Simulation summary

Calculations on Cd2Ga4GeAs4Se4 (I-4m2) with r2SCAN+rVV10 yield a computed band gap of 0.5 eV.